Computed values

Compound, Space group, Functional, Elastic constant (C44) [GPa], Elastic constant (C55) [GPa], Elastic constant (C66) [GPa], Elastic constant (C15) [GPa], Elastic constant (C25) [GPa], Elastic constant (C35) [GPa]
monoclinic AuO, C2/c, DFT-r2SCAN, 43.3, 43.9, 9.6, 19.7, 2.3, -12.6